formula, symmetry, system, method, remark, result
reaction Ni(CH2CHCH2)(Cp)* → Ni(CH2CHCH)(Cp)* + H* on Al-terminated Ni2Al3(10-11), -, -, r2SCAN+rVV10//rev-vdW-DF2, this method puts whole depositions too far uphill, reaction energy with each species adsorbed separately -2.32 eV
the aqueous cleavage of the Si-N bond of Si(NHSiH3)2(OH)-NHSiH3 (a cluster model of silicon nitride) by water (helped by acetic acid), -, "3 further explicit waters, etchant at 1 mol/L, associative path", ωB97M-V/SMD//B3LYP-D4, this method missed its lab check, "electronic energy of the pre-reaction complex with respect to the separated reactants -40.2 kJ/mol; E_elec rel. to isolated reactants (TS1, Si-O formation/H transfer) -14.0 kJ/mol; electronic energy of the adduct intermediate relative to the separated reactants -46.1 kJ/mol; electronic energy ΔE of the second TS (rupture of the Si–N bond) measured from the separated reactants -38.3 kJ/mol; electronic energy of the exit-channel complex relative to the separated-reactant asymptote -76.0 kJ/mol"
the reaction AlH(CH3)2* → Al(CH3)2* + H* on Al-terminated Al3Ti(110) precovered with 15.0 F per nm², -, 1.4 nm² cell, RPBE//rev-vdW-DF2, the surface itself rearranges; the layer has a lower arrangement that the search missed; the saddle has no imaginary mode on a rigid slab; may include a further rebuilding of the surface, reverse activation energy relative to the separately adsorbed products 1.77 eV
ordered Mg0.25Zn0.75Se, No. 215, "point defect Ni_Mg, alloy with an ordered atomic arrangement", DFT (r2SCAN), -, Bader charge of the Ni atom in charge state +1 0.73 e; Bader charge of the Ni atom in charge state 0 0.73 e; Bader charge of the Ni atom in charge state -1 0.45 e
wurtzite CdS, -, vanadium at the cadmium position, r2SCAN+rVV10 with HSE06 band edges, this method missed its lab check on levels, "zero-phonon line (ZPL) for hole capture at q = 0 1.92 eV; lattice reorganization energy λ (h⁺ capture, initial q = 0) 0.37 eV; average phonon energy for hole capture in charge state 0 32 meV; lower bound on the Huang–Rhys factor S for hole capture in charge state 0 11.3; classical barrier height Eb for nonradiative h⁺ capture at q = 0 1.65 eV; PL band width W(300 K) for hole capture by the 0 state 0.34 eV"
Ta, No. 229, "vacancy-assisted gallium migration, substitutional on the Ta site, paired with V_Ta", PBEsol on r2SCAN geometries, not checked against measurements, "migration energy for three-dimensional diffusion 0.89 eV; maximum saddle-point energy of the dopant-moving jumps, with the lowest dopant–vacancy pair as zero 0.61 eV; solute–vacancy binding energy (positive = attractive) 0.44 eV"
aqueous cleavage of the Ge-O bond of Ge(OH)3-OGe(OH)3 (a cluster model of GeO2) by oxalic acid, -, "associative pathway, 3 additional explicit waters, etchant concentration 1 mol/L", r2SCAN-D4/SMD//B3LYP-D4, this method missed its lab check, "G(TS4) − G(separated reactants) for H transfer at 25 °C 0.6 kJ/mol; ΔG(separated reactants → adduct Int4) at 25 °C -1.0 kJ/mol; relative Gibbs free energy of TS5 (2 H transfers, 25 °C, separated reactants = 0) 12.2 kJ/mol; G_rel of the 5th intermediate (adduct, T = 25 °C, referenced to separated reactants) 8.2 kJ/mol; ΔG of the product complex vs. separated reactants (25 °C) -4.1 kJ/mol"
amorphous SiOₓ with x = 1.75 (modelled as Si40O70), -, "reaction Si-Si + HBr → Si-Br + H-Si of one molecule with one Si-Si bond, at one 2.35 Å bond picked as typical, with the attacked Si bonded to 3 O and 1 Si, and the leaving Si to 3 O and 1 Si at angles of 106°, 109° and 117° to the bond, at the transition state", r2SCAN+rVV10, the glass is a bond-switching model; other bonds change too, atoms-in-molecules (AIM) charge on the Si undergoing attack 3.09 e; partial charge (Bader) on the leaving Si 3.06 e; net Bader charge on the reacting molecule's Br -0.54 e; Bader charge on the transferred H atom -0.77 e
gaseous SiMe3(nBu), -, name: butyltrimethylsilane, binary-encounter-Bethe (BEB) theory on G0W0 levels//ωB97X-D3(BJ), this method missed its lab check, σ_max (total electron-impact ionization) 25.2 Å²
a free-standing (001) film of 6 cation layers cut from polar orthorhombic (Pca21) ZrO2, -, "polar axis c, 1×2 cell, with 2 × (OH⁻ added on the positive face and H⁺ added on the negative face), doped with 2 Sc for Zr and 1 O vacancy per 53 Å² cell, dopants in the outermost cation layer at the polarization's negative face", LDA on r2SCAN+rVV10 geometries, not checked against measurements; sensitive to the arrangement of H, change in the vacuum level difference across the slab relative to the undoped slab (positively polarised face minus negatively polarised face) 0.02 eV
amorphous oxide with a metal composition of In:Ga:Zn = 4:2:3, -, "O atom (neighbours Ga at 1.92 Å (which has 4 O), Zn at 1.94 Å (4 O), Ga at 1.98 Å (5 O), In at 2.63 Å (5 O); 3.35 Å from the defect) at an O vacancy (charge 0; the missing O was bonded to 2 In and 1 Ga; nearest metals Ga at 1.4 Å, In at 1.8 Å, In at 2.3 Å, Zn at 2.7 Å and Zn at 3.4 Å)", LAK with a full core hole on r2SCAN geometries, such values missed their lab check; a learned potential made the glass, O K-edge XAS onset shift vs. the same atom in the defect-free structure -0.11 eV; defect-induced shift of the same atom's O K-edge absorption centroid 0.20 eV
SiO2/Si0.75Ge0.25(110) system with the in-plane lattice parameter fixed to that of Si, -, O atom (bonded to 1 B at 1.36 Å and 1 Si at 1.62 Å with an angle of 130°; bonded to the added B; 5.2 Å into the amorphous SiO2 from the interface) at a Si dangling bond (backed by three O) with B in place of the Si (charge 0; 4.1 Å into the amorphous SiO2 from the interface) in a stack, r2SCAN ΔSCF on HSE06 geometries, atoms' shifts narrowly missed their lab check; one small model of the interface, O 1s core-level shift (CLS) referenced to the same atom in the defect-free cell 0.29 eV
"2H-MoSe2:Te (P63/mmc, [Te] = 6.7×10²⁰ cm⁻³, 2.08% of Se sites)", -, "layered crystal in bulk form, neutral dopant superlattice, r2SCAN+rVV10 cell parameters of the undoped host, SOC excluded", r2SCAN on r2SCAN+rVV10 geometries, not checked against measurements, "shift of the valence band maximum on doping, referenced to the host atomic cores 0.003 eV; spectral weight retained by the valence band edge 100 %; projection of the VBM state onto Te 0.6 %; ΔE_CBM (doped minus undoped, host cores aligned) -0.015 eV; unfolded spectral weight of the conduction band minimum 96 %; fraction of the conduction band edge state on tellurium 1.1 %"
"AlN(0001), with OH on three in four of the top Al atoms and H2O on the rest", -, "B atom (bonded to 3 Cl, and to O of the surface) of intact adsorbed BCl3, coverage 1.00 per nm²", PBEsol ΔSCF on r2SCAN+rVV10 geometries, "its lab check passed, but had no case like this; the slab has an unscreened polarization field; the surface is metastable, as it has a lower form; the slab's own field lowers the top's lines by roughly 0.55 eV against the substrate's; a bond of the surface opens", "EB(B 1s) (adsorbate-free surface E_vac = 0, calibrated to one experimental line) 197.53 eV"
beta-Ga2O3, C2/m, "Ca on Ga's site next to a vacancy of O, charge +2, spin 1/2, on the Ga site with 4 O at a mean 1.84 Å and the O site with 3 Ga at a mean 1.91 Å, about C1 symmetry, nucleus: Ga with 4 O at 1.81 to 1.90 Å, 1.9 Å from the atom with the most spin", r2SCAN on HSE06 geometries, the isotropic part lacks core polarization; in a test radical the isotropic part was over 25% off the all-electron value, isotropic hf interaction constant a of ⁶⁹Ga -73.4 MHz; anisotropic part (A∥ − a_iso)/2 of the ⁶⁹Ga hyperfine interaction -1.42 MHz
amorphous indium zinc oxide with an atomic In:Zn ratio of 2:1, -, "In atom (neighbours O at 2.09, 2.10, 2.11, 2.17 and 2.48 Å; H at 1.87 Å; nearest metal Zn at 3.21 Å; 1.87 Å from the defect) at an O vacancy holding two H (charge 0; as two H on metals; the missing O was bonded to 3 In and 1 Zn; nearest metals In at 2.0 Å, In at 2.1 Å, In at 2.4 Å, Zn at 2.7 Å and In at 3.3 Å)", HSE06 on r2SCAN geometries, "such values missed their lab check, which had only other elements; a learned potential made the glass", ¹¹⁵In NMR quadrupolar coupling parameter C_Q 221 MHz; asymmetry parameter η of the electric field gradient tensor 0.62